First-principles data

RS-DDH predicts that Ba₂HgO₄Zn in P2/m (1 + 1 superlattice) has a median of the energy distribution of optical transitions of 9.916 eV.